Simulation summary

At the r2SCAN meta-GGA level, Si(001) contacted by YSi, with interfacial Sb shows an areal energy density of the interface of 0.85 J m⁻².
At the r2SCAN+rVV10 with HSE06 band edges level, Ca3WO6(001) on a BaTe(100) substrate shows a VBO (Ca3WO6 relative to BaTe) of -2.16 eV and a CBO (Ca3WO6 relative to BaTe) of 0.41 eV.
At the r2SCAN+rVV10 with HSE06 band edges level, SiC2N4(110) on a Ge(110) substrate shows a VBO (SiC2N4 relative to Ge) of -2.77 eV and a CBO (SiC2N4 relative to Ge) of 2.13 eV.
At the r2SCAN+rVV10 level, P21/m TaSe3(001) on P-4m2 Ga2AsP(100) [zincblende (110)] (remark: this method failed a lab check: work of separation) shows a W_sep of 0.44 J m⁻².
According to r2SCAN+rVV10 with HSE06 band edges, TeO2(100) on an orthorhombic BiVO4(010) substrate has a VBO (TeO2 relative to BiVO4) of 0.91 eV and a CBO (TeO2 relative to BiVO4) of 1.48 eV.
According to r2SCAN+rVV10, I4/mmm KAgO(110) on R-3m Sb2Te2Se(0001) has a W_sep of 0.32 J m⁻², a shortest interfacial contact distance of 3.23 Å and an interface dipole barrier of -0.81 eV.
At the r2SCAN+rVV10 level, P63/mmc MoS2(0001) on Pnma GeS(100) shows a W_sep of 0.39 J m⁻², a shortest interfacial contact distance of 3.33 Å and an interface dipole barrier of 0.12 eV.
At the r2SCAN+rVV10 with HSE06 band edges level, Mo0.25W0.75Se2 on PtTeSe shows a CBO (Mo0.25W0.75Se2 relative to PtTeSe) of 0.868 eV.